crystal & space group & system & theory & result \\
\hline
K2CuNbSe4 & Fddd & at 300 K & r2SCAN+rVV10 & κ-weighted median phonon group velocity for transport along the most conductive direction 1.6 km s⁻¹; κ-weighted median phonon lifetime for transport along the most conductive direction 2.4 ps \\
3R-MoS2 & R3m & at 600 K & r2SCAN+rVV10 & median heat-carrier speed in the least thermally conductive direction 1.3 km s⁻¹; median phonon scattering time for heat-carrying modes in the direction of poorest heat conduction 29 ps \\
γ-gallium selenide & - & 300 K & r2SCAN+rVV10 & κ-weighted median phonon group velocity for transport along the most conductive direction 1.9 km s⁻¹; κ-weighted median phonon lifetime for transport along the most conductive direction 43 ps \\
trigonal selenium & No. 152 & 300 K & r2SCAN+rVV10 & κ-weighted median phonon group velocity for transport along the most conductive direction 1.7 km s⁻¹; κ-weighted median phonon lifetime for transport along the most conductive direction 6.2 ps \\
B2 Be2 F1 K1 O6 Sr1 & No. 176 & 300 K & DFT (r2SCAN) & median heat-carrier speed in the least thermally conductive direction 2.1 km s⁻¹; median phonon scattering time for heat-carrying modes in the direction of poorest heat conduction 2.2 ps \\
forsterite (Mg2SiO4) & Pnma & at 300 K & DFT (r2SCAN) & κ-weighted median phonon group velocity for transport along the most conductive direction 3.9 km s⁻¹; κ-weighted median phonon lifetime for transport along the most conductive direction 5.4 ps \\
Cr1 Mo1 S2 Se2 & No. 187 & 600 K & r2SCAN+rVV10 & κ-weighted median phonon group velocity for transport along the most conductive direction 2.7 km s⁻¹; κ-weighted median phonon lifetime for transport along the most conductive direction 15 ps \\
tantalum tetrachloride (TaCl$_4$) & No. 12 & 300 K & r2SCAN+rVV10 & median heat-carrier speed in the least thermally conductive direction 1.0 km s⁻¹; median phonon scattering time for heat-carrying modes in the direction of poorest heat conduction 11 ps \\
Bi2 K2 Mg1 Yb1 & No. 115 & 300 K & r2SCAN+rVV10 & median heat-carrier speed in the least thermally conductive direction 1.0 km s⁻¹; median phonon scattering time for heat-carrying modes in the direction of poorest heat conduction 38 ps \\
Pr2O2Te & I4/mmm & at 300 K & DFT (r2SCAN) & median heat-carrier speed in the least thermally conductive direction 1.8 km s⁻¹; median phonon scattering time for heat-carrying modes in the direction of poorest heat conduction 17 ps \\
Mg2P2Se6 & C2/m & at 300 K & r2SCAN+rVV10 & κ-weighted median phonon group velocity for transport along the most conductive direction 2.2 km s⁻¹; κ-weighted median phonon lifetime for transport along the most conductive direction 20 ps \\
Te4 V5 & No. 12 & 600 K & DFT (r2SCAN) & median heat-carrier speed in the least thermally conductive direction 1.5 km s⁻¹; median phonon scattering time for heat-carrying modes in the direction of poorest heat conduction 14 ps \\
SrGeSeO6 & P312 & at 300 K & DFT (r2SCAN) & κ-weighted median phonon group velocity for transport along the most conductive direction 2.7 km s⁻¹; κ-weighted median phonon lifetime for transport along the most conductive direction 11 ps \\
Ba3NbAs3O & Pnma & at 300 K & r2SCAN+rVV10 & κ-weighted median phonon group velocity for transport along the most conductive direction 1.4 km s⁻¹; κ-weighted median phonon lifetime for transport along the most conductive direction 11 ps \\
PbSb2O6-type calcium metaantimonate & - & 600 K & DFT (r2SCAN) & κ-weighted median phonon group velocity for transport along the most conductive direction 2.5 km s⁻¹; κ-weighted median phonon lifetime for transport along the most conductive direction 5.9 ps \\
Bi2 S2 Te1 & No. 160 & 300 K & r2SCAN+rVV10 & median heat-carrier speed in the least thermally conductive direction 1.4 km s⁻¹; median phonon scattering time for heat-carrying modes in the direction of poorest heat conduction 120 ps \\
Al1 Cd1 F6 Na1 & No. 62 & 300 K & DFT (r2SCAN) & median heat-carrier speed in the least thermally conductive direction 2.0 km s⁻¹; median phonon scattering time for heat-carrying modes in the direction of poorest heat conduction 8.4 ps \\
Pt2SnSe6 & C2/m & at 300 K & r2SCAN+rVV10 & median heat-carrier speed in the least thermally conductive direction 0.98 km s⁻¹; median phonon scattering time for heat-carrying modes in the direction of poorest heat conduction 89 ps \\
alpha-tin monosulfide & - & 300 K & r2SCAN+rVV10 & κ-weighted median phonon group velocity for transport along the most conductive direction 1.5 km s⁻¹; κ-weighted median phonon lifetime for transport along the most conductive direction 7.7 ps \\
Al2 Br8 Ti1 & No. 58 & 300 K & r2SCAN+U+rVV10 & median heat-carrier speed in the least thermally conductive direction 0.85 km s⁻¹; median phonon scattering time for heat-carrying modes in the direction of poorest heat conduction 7.4 ps \\
S4 Sr1 Y2 & No. 62 & 600 K & DFT (r2SCAN) & median heat-carrier speed in the least thermally conductive direction 1.9 km s⁻¹; median phonon scattering time for heat-carrying modes in the direction of poorest heat conduction 4.2 ps \\
strontium metaniobate (SrNb$_2$O$_6$) & No. 12 & 300 K & DFT (r2SCAN) & median heat-carrier speed in the least thermally conductive direction 1.9 km s⁻¹; median phonon scattering time for heat-carrying modes in the direction of poorest heat conduction 11 ps \\
Ir1 K3 Li1 O4 & No. 15 & 300 K & DFT (r2SCAN) & κ-weighted median phonon group velocity for transport along the most conductive direction 2.0 km s⁻¹; κ-weighted median phonon lifetime for transport along the most conductive direction 2.7 ps \\
Ge1 Se3 Si1 & No. 12 & 300 K & r2SCAN+rVV10 & median heat-carrier speed in the least thermally conductive direction 1.1 km s⁻¹; median phonon scattering time for heat-carrying modes in the direction of poorest heat conduction 29 ps \\